First-principles data

Formula	Case	Method	Result
gaseous VH(OEt)3	name: triethoxohydridovanadium	ωB97M-V//ωB97X-D3(BJ)	change in the cation's energy on relaxing from the neutral's geometry (the cation is rearranged) -1.75 eV; change in the anion's energy on relaxing from the neutral's geometry -0.92 eV
δ-ZnCl2(100)	ligand transfer Cl* + Hacac → acac* + HCl, which hands acac to a top Zn atom (originally bonded to 4 Cl), 1.82 nm² cell	r2SCAN+rVV10	zero-point correction to the activation barrier (from the adsorbed state) -0.15 eV; zero-point correction to the transition-state energy (relative to the separated reactants) -0.14 eV; zero-point correction to the adsorption energy before reaction 0.02 eV